Calculated properties

the Ba-Sr-Au compound Ba8Sr4Au3 (space group P-3m1) was studied in r2SCAN, where its density equals 4.14 g/cm³, its cohesive energy equals 2.57 eV/atom and its states at Fermi level equals 0.72 per eV per atom.
the barium iron sulfide BaFe2S3 (space group Cmcm) was studied in r2SCAN, where its density equals 4.23 g/cm³ and its cohesive energy equals 4.61 eV/atom.
Within r2SCAN+rVV10, the rubidium sodium phosphide Rb2NaP (space group P63/mmc) is found to have a density of 2.82 g/cm³, an energy above competing phases of -17 meV/atom and a cohesive energy of 1.96 eV/atom.
Ni4O19Rb11Te3 (space group P1) was studied in r2SCAN+U, where its density equals 5.06 g/cm³, its energy above competing phases equals 86 meV/atom and its states at Fermi level equals 0.29 per eV per atom.
AlNaO6Si2 jadeite was studied in r2SCAN, where its density equals 3.34 g/cm³, its energy above competing phases equals -6 meV/atom and its cohesive energy equals 6.11 eV/atom. Measurements on AlNaO6Si2 (C2/c) find a density of 3.34 g/cm³ (jadeite, natural jade).
Within r2SCAN, the Nb-Ir-Pd compound Nb5Ir13Pd2 (space group I4/mmm) is found to have a density of 17.69 g/cm³, an energy above competing phases of 36 meV/atom, a cohesive energy of 7.26 eV/atom and a states at Fermi level of 0.48 per eV per atom.
Within r2SCAN+U, FO3V2 (space group Amm2) is found to have a density of 4.51 g/cm³, an energy above competing phases of 7 meV/atom and a states at Fermi level of 0.11 per eV per atom. In the lab, FO3V2 (rutile, P42/mnm) shows a density of 4.57 g/cm³ (X-ray density, X-ray cell).
the lutetium tantalum oxide Lu3TaO7 (space group C2221) was studied in r2SCAN, where its density equals 9.68 g/cm³ and its cohesive energy equals 7.37 eV/atom.
Within PBE, the Li-Mg-Sn compound LiMg3Sn2 (space group Pn-3m) is found to have a density of 3.40 g/cm³, an energy above competing phases of 54 meV/atom, a cohesive energy of 2.26 eV/atom and a states at Fermi level of 0.46 per eV per atom.
SrSmIr (space group Cmcm) was studied in r2SCAN, where its density equals 7.50 g/cm³, its energy above competing phases equals 95 meV/atom and its states at Fermi level equals 0.63 per eV per atom.
Within r2SCAN, the nickel gold phosphide Ni2Au7P (space group P63/mmc) is found to have a density of 15.92 g/cm³, an energy above competing phases of 40 meV/atom, a cohesive energy of 3.77 eV/atom and a states at Fermi level of 0.33 per eV per atom.
Within r2SCAN, the nickel ruthenium phosphide NiRuP (space group F-43m) is found to have a density of 8.29 g/cm³, a cohesive energy of 5.37 eV/atom and a states at Fermi level of 0.42 per eV per atom.
Within r2SCAN, perovskite strontium cerium oxide is found to have a density of 5.74 g/cm³, an energy above competing phases of 21 meV/atom and a cohesive energy of 6.29 eV/atom. Experimentally, SrCeO3 (Pnma) has a density of 5.81 g/cm³ (orthorhombic perovskite, 298 K, theoretical density from lattice parameters, X-ray diffraction).
Within r2SCAN, the yttrium chromium oxide Y2CrO6 (space group Ccce) is found to have a density of 4.79 g/cm³, an energy above competing phases of -13 meV/atom and a cohesive energy of 6.20 eV/atom.
the barium bismuth niobium oxide Ba2BiNbO6 (space group Cmc21) was studied in PBE, where its density equals 5.45 g/cm³ and its cohesive energy equals 5.68 eV/atom.
Within PBE, BNd3O6 (space group Cmc21) is found to have a density of 6.16 g/cm³ and an energy above competing phases of 87 meV/atom.
the Ir-Bi compound IrBi2 (space group Pnnm) was studied in PBEsol, where its density equals 13.55 g/cm³ and its states at Fermi level equals 0.40 per eV per atom.
Within r2SCAN+rVV10, the potassium silver iron iodide K2AgFeI6 (space group C2) is found to have a density of 4.02 g/cm³, an energy above competing phases of 63 meV/atom and a cohesive energy of 2.67 eV/atom.
Na2H2S3O10F2 (space group P21212) was studied in r2SCAN+rVV10, where its density equals 2.24 g/cm³ and its cohesive energy equals 4.10 eV/atom.
Pd2PtF6 (space group P42/mnm) was studied in r2SCAN, where its density equals 6.73 g/cm³, its energy above competing phases equals 152 meV/atom and its cohesive energy equals 3.36 eV/atom.
the vanadium iron boride V2FeB4 (space group Immm) was studied in PBE, where its density equals 5.68 g/cm³, its energy above competing phases equals 175 meV/atom, its cohesive energy equals 6.32 eV/atom and its states at Fermi level equals 0.38 per eV per atom.
Within r2SCAN+rVV10, ClI3Pt (space group Cc) is found to have a density of 6.22 g/cm³, an energy above competing phases of 64 meV/atom and a cohesive energy of 2.60 eV/atom.
Within r2SCAN+U+rVV10, NiClF (space group P3m1) is found to have a density of 4.09 g/cm³ and an energy above competing phases of 139 meV/atom.
Within r2SCAN+rVV10, chromium(III) bromide (space group R-3) is found to have a density of 4.58 g/cm³, an energy above competing phases of -254 meV/atom and a cohesive energy of 3.13 eV/atom. Experimentally, it has a density of 4.68 g/cm³ and a cohesive energy of 2.94 eV per atom (heats of formation).